{"formula": "the reaction SiH2* → SiH* + H* on Mo/Si-terminated tetragonal MoSi2(110)", "xc": "harmonic transition-state theory on rev-vdW-DF2", "remark": "this method missed its lab check on barriers; only an estimate, as no saddle converged", "log10 of the forward rate constant in s⁻¹ (200 °C)": 12.3, "log10 of the forward rate constant in s⁻¹ (300 °C)": 12.4, "log10 of the forward rate constant in s⁻¹ (400 °C)": 12.5, "log10 of the backward rate constant in s⁻¹ (300 °C, per site at unit coverages)": 12.2}